Calculations on a (112̄0)-oriented surface of BaPd₂Ge (space group P6₃/mmc, #194) (6.6 Å thick layer) with DFT-HSE06 yield a density of states within about 0.2 eV of the Fermi energy of 0.440 states/eV per atom.
Calculations on Ta₂WMo (space group P4/mmm, #123) with DFT-r2SCAN yield a density of states within about 0.2 eV of the Fermi energy of 0.723 states/eV per atom and a Fermi-surface average of vF of 6.417 10⁵ m/s.
Calculations on a (110)-oriented surface of CaLa₄Zn₅ (space group P4/mmm, #123) (10.4 Å thick layer) with BLYP yield a density of states within about 0.2 eV of the Fermi energy of 0.845 states/eV per atom.
With DFT-PBEsol, we obtain for a (0001)-oriented film of Cu₂Sn₃ (thickness ≈ 13 Å) a density of states within about 0.2 eV of the Fermi energy of 0.514 states/eV per atom.
With DFT-PBEsol, we obtain for a (110)-oriented surface of Sc₃Ru₂Al (space group P4/mmm, #123) (4.6 Å thick layer) (remark: doubtful) a density of states within about 0.2 eV of the Fermi energy of 0.639 states/eV per atom.
Calculations on a (110)-oriented surface of Ca₄ZnAl (space group P4/mmm, #123) (7.8 Å thick layer) with DFT-PBEsol (remark: doubtful) yield a density of states within about 0.2 eV of the Fermi energy of 0.834 states/eV per atom.
With DFT-PBEsol, we obtain for a (100)-oriented film of LuAu₃ (thickness ≈ 7 Å) (remark: doubtful) a density of states within about 0.2 eV of the Fermi energy of 0.367 states/eV per atom.
Calculations on the (001) surface of MnCoPt2Ni2 (space group P2/m) (12.7 Å film) with DFT (LDA) yield a density of states within about 0.2 eV of the Fermi energy of 1.212 states/eV per atom, a spin polarization around the Fermi energy of -11.27 % and a largest atomic spin magnetic moment of 3.408 μ_B.
Calculations on Sc₅Sb₄Se (space group Immm, #71) with DFT-PBEsol yield a density of states within about 0.2 eV of the Fermi energy of 0.271 states/eV per atom, a shear modulus (VRH average) of 42.13 GPa, an E_VRH of 106.4 GPa, a VRH Poisson's ratio of 0.263, a vL (polycrystal) of 4.839 km s⁻¹ and a transverse wave speed cT in a polycrystalline solid of 2.745 km s⁻¹.
Calculations on TiRh2Al (space group I4/mmm) with DFT-HSE06 yield a density of states within about 0.2 eV of the Fermi energy of 0.234 states/eV per atom and a Fermi-surface average of vF of 7.119 10⁵ m/s.
With HISS, we obtain for the (101) surface of Ta3WRu2 (space group P4/mmm) (12.0 Å film) a density of states within about 0.2 eV of the Fermi energy of 0.465 states/eV per atom.
With optB88-vdW, we obtain for a (100)-oriented film of SrScIn (approximately 7 Å thick, indexed in the ordered unit cell, with Sn on the outermost In sites) a density of states within about 0.2 eV of the Fermi energy of 1.021 states/eV per atom.
Calculations on a (101̄0)-oriented surface of PdAgSn₂ (space group P3̄m1, #164) (10.8 Å thick layer) with HSE03 yield a density of states within about 0.2 eV of the Fermi energy of 0.491 states/eV per atom.
With DFT-r2SCAN, we obtain for Mg₂Ga₂Al₃ (space group C2/m, #12) a density of states within about 0.2 eV of the Fermi energy of 0.263 states/eV per atom.
With AM05, we obtain for the (100) surface of CaMgGa3 (space group I-4m2) (6.3 Å film) (remark: doubtful: the cells may differ in a second way, such as a distortion that only some of them made, so their differences needn't come from the stated change) a density of states within about 0.2 eV of the Fermi energy of 0.675 states/eV per atom.
Calculations on a (101̄0)-oriented surface of hcp barium metal (11.3 Å thick layer) with DFT-PBEsol yield a density of states within about 0.2 eV of the Fermi energy of 1.719 states/eV per atom.